Computed values

AgGa$_3$P$_2$Se$_2$ (space group P-4m2), (001) facet by r2SCAN => surface energy 0.4 J/m²
Mg3Hg2Se5 (space group C2), (42-1) surface by r2SCAN => surface energy 0.4 J/m²
Th$_3$OsPt$_2$ (space group Pnma), (010) facet by r2SCAN => surface energy 1.0 J/m²
Tl$_2$SeCl$_4$ (space group P4/mmm), (101) facet by r2SCAN => surface energy 0.1 J/m²
SrFeTeO$_6$ (space group C2), (132) facet by r2SCAN (remark: may be polar) => surface energy 1.1 J/m²
HfTiB4 (space group P6/mmm), (11-24) surface by r2SCAN => surface energy 3.3 J/m²
Ta$_2$N (space group P-3m1), (01-12) facet by r2SCAN => surface energy 2.4 J/m²
natisite-type Na$_2$TiGeO$_5$, (001) facet by r2SCAN => surface energy 0.7 J/m²
NbRhSi (space group Pnma), (112) facet by r2SCAN => surface energy 2.4 J/m²
TiGaAl$_2$ (space group P4/mmm), (212) facet by r2SCAN => surface energy 1.2 J/m²
CrRh$_3$ (space group P-6m2), (0001) facet by r2SCAN => surface energy 1.9 J/m²
LaSnBi (space group Cmcm), (021) facet by r2SCAN+rVV10 => surface energy 0.9 J/m²
Tm$_2$Hg (space group I4/mmm), (102) facet by r2SCAN+rVV10 => surface energy 1.3 J/m²
AgAl$_3$As$_2$Te$_2$ (space group Fmm2), (113) facet by r2SCAN => surface energy 0.6 J/m²
YPd$_2$Ge (space group Pnma), (110) facet by r2SCAN => surface energy 1.3 J/m²
CdTi3N2 (space group P63/mmc), (0001) surface by r2SCAN => surface energy 1.6 J/m²
HfIrGe (space group Pnma), (210) facet by r2SCAN => surface energy 1.8 J/m²
α-BaSn(PO$_4$)$_2$, (001) facet by r2SCAN+rVV10 => surface energy 0.9 J/m²
GeSb$_2$Se$_4$ (space group R3m), (10-17) facet by r2SCAN+rVV10 (remark: may be polar) => surface energy 0.4 J/m²
Y$_3$ZrPd$_{12}$ (space group P4/mmm), (114) facet by r2SCAN => surface energy 1.6 J/m²
Sr2Ag5Cd5 (space group Cmmm), (021) surface by r2SCAN => surface energy 0.8 J/m²
YIr$_2$O$_6$ (space group P-31m), (0001) facet by r2SCAN => surface energy 1.0 J/m²
Ba$_3$TiO$_5$ (space group I4/mcm), (101) facet by r2SCAN => surface energy 0.7 J/m²
Li$_3$Mg$_4$Ni (space group P4/mmm), (110) facet, non-spin-polarized by r2SCAN => surface energy 0.8 J/m²
Sr$_2$CuCoN$_2$ (space group P4$_2$/mnm), (112) facet by r2SCAN => surface energy 1.1 J/m²
TlFe$_2$Cl$_6$ (space group C2/c), (110) facet by r2SCAN => surface energy 0.1 J/m²
Mn$_2$Fe$_5$Al (space group R-3m), (11-26) facet by r2SCAN => surface energy 2.1 J/m²
NbMo4 (space group R-3m), (01-18) surface by r2SCAN => surface energy 3.1 J/m²
YZrGa3 (space group Cmcm), (151) surface by r2SCAN => surface energy 1.4 J/m²
K$_3$NaRu$_2$O$_8$ (space group C2/c), (010) facet by r2SCAN => surface energy 0.3 J/m²
Sc$_2$Ge$_2$O$_7$ (space group P2$_1$/c), (101) facet by r2SCAN => surface energy 1.1 J/m²
NaInCl$_3$ (space group P2$_1$), (001) facet by r2SCAN => surface energy 0.1 J/m²